DFT results

Crystal	Symmetry	System	Method	Remark	Result
LaBO3	Pnma	holes	r2SCAN + spin-orbit coupling	-	(S²σ/τ)_max at room temperature 21 ×10¹⁰ W/(m K² s); (S²σ/τ)_max at T = 600 K 32 ×10¹⁰ W/(m K² s); (S²σ/τ)_max at T = 900 K 39 ×10¹⁰ W/(m K² s)
BaSe2S	P-421m	electrons	r2SCAN + spin-orbit coupling	-	maximum S²σ/τ at room temperature for abs(S) ≥ 100 μV/K 5.7 ×10¹⁰ W/(m K² s); maximum S²σ/τ at 600 K for abs(S) ≥ 100 μV/K 17 ×10¹⁰ W/(m K² s)
Ba2TbNbO6	I4/m	electrons	HSE06 hybrid DFT	-	(S²σ/τ)_max at room temperature 31 ×10¹⁰ W/(m K² s); (S²σ/τ)_max at T = 600 K 69 ×10¹⁰ W/(m K² s); (S²σ/τ)_max at T = 900 K 100 ×10¹⁰ W/(m K² s)
SrZnAs2O7	P2_1/c, no. 14	free holes	r2SCAN + spin-orbit coupling	The holes are so heavy that they may hop rather than move in bands, which the calculation assumes	(S²σ/τ)_max at room temperature 4.4 ×10¹⁰ W/(m K² s); (S²σ/τ)_max at T = 600 K 5.2 ×10¹⁰ W/(m K² s); (S²σ/τ)_max at T = 900 K 5.4 ×10¹⁰ W/(m K² s)
Ba2CaBi2	Cmc21	holes	r2SCAN + spin-orbit coupling	The undoped crystal's own electrons and holes change the coefficient by 10 μV/K or more up to 10¹⁸ per cm³ at 900 K, and the second set's often at heavier doping and lower temperature too. Those values hang on the gap, and on giving electrons and holes the same relaxation time. r2SCAN usually makes a gap too narrow. HSE06 gives these bands a gap of 0.95 eV	(S²σ/τ)_max at room temperature 4.3 ×10¹⁰ W/(m K² s); (S²σ/τ)_max at T = 600 K 9.2 ×10¹⁰ W/(m K² s); (S²σ/τ)_max at T = 900 K 12 ×10¹⁰ W/(m K² s)
anatase HfO2	-	free holes	r2SCAN + spin-orbit coupling	-	(S²σ/τ)_max at room temperature 37 ×10¹⁰ W/(m K² s); (S²σ/τ)_max at T = 600 K 67 ×10¹⁰ W/(m K² s); (S²σ/τ)_max at T = 900 K 73 ×10¹⁰ W/(m K² s)
MgZnTe2	Cm, no. 8	electrons in the conduction band	HSE06 + spin-orbit coupling	-	(S²σ/τ)_max at room temperature 4.2 ×10¹⁰ W/(m K² s); (S²σ/τ)_max at T = 600 K 19 ×10¹⁰ W/(m K² s); (S²σ/τ)_max at T = 900 K 41 ×10¹⁰ W/(m K² s)
LaCuW2O8	P-1, no. 2	free holes	HSE06 + spin-orbit coupling	-	(S²σ/τ)_max at room temperature 7.8 ×10¹⁰ W/(m K² s); (S²σ/τ)_max at T = 600 K 11 ×10¹⁰ W/(m K² s); (S²σ/τ)_max at T = 900 K 11 ×10¹⁰ W/(m K² s)
HfOs	Pm-3m, no. 221	free holes	r2SCAN + spin-orbit coupling	The undoped crystal's own electrons and holes change the coefficient by 10 μV/K or more up to 10²¹ per cm³ at 300 K, up to 10²¹ at 600 K and up to 10²¹ at 900 K, and the second set's often at heavier doping and lower temperature too. Those values hang on the overlap, and on giving electrons and holes the same relaxation time. HSE06 gives these bands no gap	(S²σ/τ)_max at room temperature 1.1 ×10¹⁰ W/(m K² s); (S²σ/τ)_max at T = 600 K 3.7 ×10¹⁰ W/(m K² s); (S²σ/τ)_max at T = 900 K 8.2 ×10¹⁰ W/(m K² s)
Y3CuO6	P-1	holes	HSE06 + spin-orbit coupling	-	(S²σ/τ)_max at room temperature 24 ×10¹⁰ W/(m K² s); (S²σ/τ)_max at T = 600 K 37 ×10¹⁰ W/(m K² s); (S²σ/τ)_max at T = 900 K 47 ×10¹⁰ W/(m K² s)
Sr2SnSbP	P21/m	holes	HSE06 + spin-orbit coupling	-	(S²σ/τ)_max at room temperature 9.9 ×10¹⁰ W/(m K² s); (S²σ/τ)_max at T = 600 K 18 ×10¹⁰ W/(m K² s); (S²σ/τ)_max at T = 900 K 22 ×10¹⁰ W/(m K² s)
AgGaGeSe4	I-4, no. 82	electrons in the conduction band	HSE06 + spin-orbit coupling	-	(S²σ/τ)_max at room temperature 6.1 ×10¹⁰ W/(m K² s); (S²σ/τ)_max at T = 600 K 20 ×10¹⁰ W/(m K² s); (S²σ/τ)_max at T = 900 K 32 ×10¹⁰ W/(m K² s)